- Ni2GaSi3 (space group C2221): r2SCAN average Bader volume per Ni atom 12.4 Å³, average Bader volume per Ga atom 12.3 Å³, average Bader volume per Si atom 13.6 Å³
- Rh8SbTe2 (space group Immm): r2SCAN average Bader volume per Rh atom 15.6 Å³, average Bader volume per Sb atom 15.5 Å³, average Bader volume per Te atom 18.5 Å³
- LaMg4Cu2 (space group P42/mnm): r2SCAN average Bader volume per La atom 26.2 Å³, average Bader volume per Mg atom 9.1 Å³, average Bader volume per Cu atom 42.4 Å³
- FrLiCdO2 (space group C2/m): r2SCAN average Bader volume per Fr atom 35.9 Å³, average Bader volume per Li atom 3.2 Å³, average Bader volume per Cd atom 17.9 Å³, average Bader volume per O atom 16.8 Å³
- C4H12N2O8SeU (space group C2/m): r2SCAN+rVV10 average Bader volume per N atom 6.4 Å³, average Bader volume per H atom 6.0 Å³, average Bader volume per U atom 14.7 Å³, average Bader volume per C atom 9.4 Å³, average Bader volume per O atom 16.5 Å³, average Bader volume per Se atom 18.5 Å³
- Ba8EuB6N12 (space group Pm-3m): r2SCAN average Bader volume per Ba atom 25.5 Å³, average Bader volume per Eu atom 17.9 Å³, average Bader volume per B atom 4.0 Å³, average Bader volume per N atom 21.4 Å³
- KCu(SO4)2 (space group P-1): r2SCAN average Bader volume per K atom 20.1 Å³, average Bader volume per Cu atom 9.4 Å³, average Bader volume per S atom 3.6 Å³, average Bader volume per O atom 15.5 Å³
- urea (CH4ON2) (space group P-421m): r2SCAN+rVV10 average Bader volume per C atom 4.1 Å³, average Bader volume per H atom 2.9 Å³, average Bader volume per O atom 17.1 Å³, average Bader volume per N atom 17.5 Å³
- FrTaTeO6 (space group P312): r2SCAN average Bader volume per Fr atom 42.1 Å³, average Bader volume per Ta atom 9.3 Å³, average Bader volume per Te atom 8.8 Å³, average Bader volume per O atom 16.6 Å³
- SrAu3Al4 (space group P4/mmm): r2SCAN average Bader volume per Sr atom 18.7 Å³, average Bader volume per Au atom 35.7 Å³, average Bader volume per Al atom 8.8 Å³
- C18H11BrCl2N2O (space group P-1): r2SCAN+rVV10 average Bader volume per C atom 10.1 Å³, average Bader volume per H atom 6.0 Å³, average Bader volume per O atom 14.3 Å³, average Bader volume per N atom 19.5 Å³, average Bader volume per Br atom 34.8 Å³, average Bader volume per Cl atom 29.9 Å³
- Ba3Sc2O5Te (space group P4/mmm): r2SCAN average Bader volume per Ba atom 24.1 Å³, average Bader volume per Sc atom 9.2 Å³, average Bader volume per O atom 14.8 Å³, average Bader volume per Te atom 44.9 Å³
- beta-Zn2(SeO3)Cl2: r2SCAN+rVV10 average Bader volume per Zn atom 10.7 Å³, average Bader volume per Se atom 16.1 Å³, average Bader volume per Cl atom 31.3 Å³, average Bader volume per O atom 13.9 Å³
- C18H12CuIN6S2 (space group P-1): r2SCAN+rVV10 average Bader volume per Cu atom 14.5 Å³, average Bader volume per C atom 9.7 Å³, average Bader volume per N atom 15.3 Å³, average Bader volume per H atom 6.3 Å³, average Bader volume per S atom 25.8 Å³, average Bader volume per I atom 47.4 Å³
- K3TiO3(NH2) (space group P-1): r2SCAN average Bader volume per K atom 20.0 Å³, average Bader volume per Ti atom 8.6 Å³, average Bader volume per O atom 18.9 Å³, average Bader volume per N atom 20.7 Å³, average Bader volume per H atom 3.7 Å³
- Na4Mn3PaSe8 (space group R-3m): r2SCAN average Bader volume per Na atom 9.5 Å³, average Bader volume per Mn atom 12.4 Å³, average Bader volume per Pa atom 19.6 Å³, average Bader volume per Se atom 34.4 Å³
- FeSn3 (space group I41/acd): r2SCAN average Bader volume per Fe atom 14.1 Å³, average Bader volume per Sn atom 25.7 Å³
- AgNb4S8 (space group R3m): r2SCAN+rVV10 average Bader volume per Ag atom 19.4 Å³, average Bader volume per Nb atom 12.8 Å³, average Bader volume per S atom 22.2 Å³
- Ba2Pt3InGa4 (space group P-4m2): r2SCAN average Bader volume per Ba atom 24.6 Å³, average Bader volume per Pt atom 27.0 Å³, average Bader volume per In atom 22.2 Å³, average Bader volume per Ga atom 16.8 Å³
- Gd2GeAt2 (space group P-3m1): r2SCAN+rVV10 average Bader volume per Gd atom 19.3 Å³, average Bader volume per Ge atom 35.5 Å³, average Bader volume per At atom 49.7 Å³
- ZrGeSe3S (space group Cmc21): r2SCAN+rVV10 average Bader volume per Zr atom 13.0 Å³, average Bader volume per Ge atom 17.7 Å³, average Bader volume per Se atom 29.2 Å³, average Bader volume per S atom 25.8 Å³
- C10H10N5O6V (space group P-1): r2SCAN+rVV10 average Bader volume per V atom 6.8 Å³, average Bader volume per C atom 8.6 Å³, average Bader volume per O atom 17.0 Å³, average Bader volume per N atom 14.8 Å³, average Bader volume per H atom 4.5 Å³
- VO2Te (space group C2/m): r2SCAN+U average Bader volume per V atom 9.0 Å³, average Bader volume per O atom 12.5 Å³, average Bader volume per Te atom 22.2 Å³
- BaHfSe3 (space group C2221): r2SCAN+rVV10 average Bader volume per Ba atom 28.8 Å³, average Bader volume per Hf atom 12.8 Å³, average Bader volume per Se atom 32.8 Å³
- Mg6Pt2Ag (space group P-3m1): r2SCAN average Bader volume per Mg atom 6.6 Å³, average Bader volume per Pt atom 45.8 Å³, average Bader volume per Ag atom 26.9 Å³
- Cs5Fe3O6 (space group P212121): r2SCAN+U average Bader volume per Cs atom 34.8 Å³, average Bader volume per Fe atom 14.0 Å³, average Bader volume per O atom 17.9 Å³
- Zr4PtZn3 (space group Pmm2): r2SCAN average Bader volume per Zr atom 16.4 Å³, average Bader volume per Pt atom 25.7 Å³, average Bader volume per Zn atom 20.1 Å³
- RbPbAlTe3 (space group Cmcm): r2SCAN+rVV10 average Bader volume per Rb atom 30.3 Å³, average Bader volume per Pb atom 26.6 Å³, average Bader volume per Al atom 9.1 Å³, average Bader volume per Te atom 50.9 Å³
- Sr3CrSbO7 (space group I4mm): r2SCAN+U average Bader volume per Sr atom 16.5 Å³, average Bader volume per Cr atom 7.6 Å³, average Bader volume per Sb atom 8.4 Å³, average Bader volume per O atom 13.7 Å³
- SrBi2SnS6 (space group R3): r2SCAN+rVV10 average Bader volume per Sr atom 19.1 Å³, average Bader volume per Bi atom 23.0 Å³, average Bader volume per Sn atom 15.0 Å³, average Bader volume per S atom 30.7 Å³
- Mn(SO4)2 (space group R3): r2SCAN+U average Bader volume per Mn atom 7.0 Å³, average Bader volume per S atom 3.6 Å³, average Bader volume per O atom 14.4 Å³
- CsAs (space group P-62m): r2SCAN+rVV10 average Bader volume per Cs atom 37.5 Å³, average Bader volume per As atom 36.7 Å³